Simulation summary

According to r2SCAN meta-GGA, MgRh<sub>3</sub>In<sub>2</sub> (P-3m1, No. 164) has an Im ε<sub>inter</sub> at ħω = 0.5 eV of 36, an Im ε<sub>inter</sub> at ħω = 0.75 eV of 22, an Im ε<sub>inter</sub> at ħω = 1 eV of 25, an Im ε<sub>inter</sub> at ħω = 1.25 eV of 26, an Im ε<sub>inter</sub> at ħω = 1.5 eV of 22 and an Im ε<sub>inter</sub> at ħω = 2 eV of 19.
According to r2SCAN meta-GGA, CaCu5-type EuCu<sub>5</sub> has an Im ε<sub>inter</sub> at ħω = 0.5 eV of 111, an Im ε<sub>inter</sub> at ħω = 0.75 eV of 61, an Im ε<sub>inter</sub> at ħω = 1 eV of 34, an Im ε<sub>inter</sub> at ħω = 1.25 eV of 22, an Im ε<sub>inter</sub> at ħω = 1.5 eV of 16 and an Im ε<sub>inter</sub> at ħω = 2 eV of 10.
According to r2SCAN meta-GGA, Ca<sub>3</sub>Pd<sub>7</sub>P<sub>4</sub> (C2/m, No. 12) has an Im ε<sub>inter</sub> at ħω = 0.5 eV of 59, an Im ε<sub>inter</sub> at ħω = 0.75 eV of 39, an Im ε<sub>inter</sub> at ħω = 1 eV of 27, an Im ε<sub>inter</sub> at ħω = 1.25 eV of 20, an Im ε<sub>inter</sub> at ħω = 1.5 eV of 15 and an Im ε<sub>inter</sub> at ħω = 2 eV of 13.
At the r2SCAN meta-GGA level, Sc<sub>6</sub>IrAl<sub>5</sub> (Cmmm, No. 65) shows an Im ε<sub>inter</sub> at ħω = 0.5 eV of 28, an Im ε<sub>inter</sub> at ħω = 0.75 eV of 34, an Im ε<sub>inter</sub> at ħω = 1 eV of 34, an Im ε<sub>inter</sub> at ħω = 1.25 eV of 33, an Im ε<sub>inter</sub> at ħω = 1.5 eV of 36 and an Im ε<sub>inter</sub> at ħω = 2 eV of 25.
At the r2SCAN meta-GGA level, Y<sub>3</sub>IrPd<sub>2</sub>Sn<sub>3</sub> (P-62m, No. 189) shows an Im ε<sub>inter</sub> at ħω = 0.5 eV of 14, an Im ε<sub>inter</sub> at ħω = 0.75 eV of 8.5, an Im ε<sub>inter</sub> at ħω = 1 eV of 10, an Im ε<sub>inter</sub> at ħω = 1.25 eV of 17, an Im ε<sub>inter</sub> at ħω = 1.5 eV of 25 and an Im ε<sub>inter</sub> at ħω = 2 eV of 17.
At the r2SCAN meta-GGA level, Sc<sub>3</sub>Pd<sub>2</sub>Zn<sub>3</sub> (P-62m, No. 189) shows an Im ε<sub>inter</sub> at ħω = 3 eV of 8.9 and an Im ε<sub>inter</sub> at ħω = 5 eV of 8.8.
At the r2SCAN meta-GGA level, La<sub>2</sub>Zn<sub>2</sub>InGa (P3m1, No. 156) shows an Im ε<sub>inter</sub> at ħω = 3 eV of 9.5 and an Im ε<sub>inter</sub> at ħω = 5 eV of 8.1.
At the r2SCAN meta-GGA level, SrAg<sub>4</sub>Au (F-43m, No. 216) shows an Im ε<sub>inter</sub> at ħω = 0.5 eV of 53, an Im ε<sub>inter</sub> at ħω = 0.75 eV of 41, an Im ε<sub>inter</sub> at ħω = 1 eV of 34, an Im ε<sub>inter</sub> at ħω = 1.25 eV of 30, an Im ε<sub>inter</sub> at ħω = 1.5 eV of 20 and an Im ε<sub>inter</sub> at ħω = 2 eV of 11.